Formula; System; Functional; Maximum restoring force on the F atom [eV/Å]; Outward normal displacement of F at peak force [Å]; off-normal flight angle at the point of F escape [deg]; E∥ of F as it clears the surface [eV]; Substrate kinetic energy as the fluorine atom escapes from the surface [eV]; Largest substrate-atom displacement u_max at the instant the emitted F gets clear [Å]
F/Si(100) at a coverage of 5.1 nm⁻² (substrate initially bare with p(2×2) buckled dimers); recoil ejection of F from the surface, outermost F atom with 1 F-Si bond to the surface, 6.887 eV recoil along the outward surface normal, 1.18 nm² cell, 0 K, single trajectory; r2SCAN molecular dynamics; 4.13; 0.53; 18; 0.08; 0.35; 0.52